Calculated properties

Q: What does HSE06 give for FrTmO₂ (space group P6₃/mmc) (remark: 4f levels left out)?
A: The calculated direct gap E_g^dir is 4.25 eV, the calculated band gap including spin-orbit coupling is 3.81 eV and the calculated direct gap E_g,dir with spin-orbit coupling included is 4.18 eV.

Q: What does HSE06 give for TlHP₂O₇ (space group P2₁/c)?
A: The calculated direct gap E_g^dir is 3.82 eV, the calculated band gap including spin-orbit coupling is 3.80 eV and the calculated direct gap E_g,dir with spin-orbit coupling included is 3.82 eV.

Task: estimate the HSE06 result for C₈H₁₆CuN₈Ni (space group P1̄).
Answer: calculated direct gap E_g^dir 4.20 eV

Task: estimate the HSE06 result for Cs2Cd2SnTe4 (space group C2/m).
Answer: calculated direct gap E_g^dir 1.82 eV, calculated band gap including spin-orbit coupling 1.44 eV and calculated direct gap E_g,dir with spin-orbit coupling included 1.78 eV

Task: estimate the r²SCAN result for Ag₂PdGaF₆ (space group P1̄).
Answer: calculated direct gap E_g^dir 1.31 eV

Task: estimate the HSE06 result for Na₃RuBr₇ (space group Cm).
Answer: calculated direct gap E_g^dir 1.64 eV

Task: estimate the HSE06 result for Hg4BeSe5 (space group I-4).
Answer: calculated direct gap E_g^dir 0.62 eV, calculated band gap including spin-orbit coupling 0.50 eV and calculated direct gap E_g,dir with spin-orbit coupling included 0.50 eV

Task: estimate the r²SCAN+rVV10 result for Rb2PtP2 (space group Cmcm).
Answer: calculated direct gap E_g^dir 0.90 eV and calculated band gap including spin-orbit coupling 0.78 eV

Task: estimate the HSE06 result for CuV₃(PO₄)₆ (space group R3).
Answer: calculated direct gap E_g^dir 2.55 eV

Q: What does HSE06 give for TiVO₄ (space group P2₁/c)?
A: The calculated direct gap E_g^dir is 2.30 eV.

Q: What does HSE06 give for Li₅BSe₄ (space group Pmmn)?
A: The calculated direct gap E_g^dir is 3.65 eV and the calculated band gap including spin-orbit coupling is 3.52 eV.

Task: estimate the r²SCAN+rVV10 result for KMgAuSe2 (space group Cmme).
Answer: calculated direct gap E_g^dir 2.41 eV and calculated band gap including spin-orbit coupling 2.18 eV

Task: estimate the r²SCAN+rVV10 result for K5H4Br (space group R-3m).
Answer: calculated direct gap E_g^dir 4.00 eV

Q: What does r²SCAN+rVV10 give for La₄N₂Te₃ (space group Pnma)?
A: The calculated direct gap E_g^dir is 1.30 eV and the calculated band gap including spin-orbit coupling is 1.06 eV.

Q: What does HSE06 give for Sr₂LaIrO₆ (space group P2₁/c)?
A: The calculated direct gap E_g^dir is 1.33 eV.

Task: estimate the HSE06 result for PbSeBr₆ (space group R3̄).
Answer: calculated direct gap E_g^dir 1.91 eV, calculated band gap including spin-orbit coupling 1.50 eV and calculated direct gap E_g,dir with spin-orbit coupling included 1.50 eV

Q: What does HSE06 give for K₄BaPu₃O₁₂ (space group Im3̄m)?
A: The calculated direct gap E_g^dir is 2.21 eV.

Task: estimate the HSE06 result for C₇H₁₂ClNO₃S (space group P1̄).
Answer: calculated direct gap E_g^dir 4.28 eV and calculated band gap including spin-orbit coupling 4.21 eV

Q: What does HSE06 give for Cs₂V₃O₈ (space group P4bm)?
A: The calculated direct gap E_g^dir is 3.08 eV.

Task: estimate the HSE06 result for Tl₂VCl₃F (space group Immm).
Answer: calculated direct gap E_g^dir 2.20 eV and calculated band gap including spin-orbit coupling 1.94 eV

Task: estimate the HSE06 result for Ba2BiUS6 (space group C2/m).
Answer: calculated direct gap E_g^dir 2.20 eV

Task: estimate the GW (G0W0 from r²SCAN) result for dolomite-type SrMg(CO₃)₂.
Answer: calculated direct gap E_g^dir 9.24 eV, renormalisation factor Z at the valence-band maximum 0.81, QP weight at the CBM 0.84, calculated band gap including spin-orbit coupling 9.02 eV and calculated direct gap E_g,dir with spin-orbit coupling included 9.24 eV

Task: estimate the HSE06 result for Na₅AuSe₁₂ (space group P2₁).
Answer: calculated direct gap E_g^dir 1.64 eV, calculated band gap including spin-orbit coupling 1.53 eV and calculated direct gap E_g,dir with spin-orbit coupling included 1.62 eV

Q: What does HSE06 give for VCrGa (space group I4mm)?
A: The calculated direct gap E_g^dir is 1.62 eV.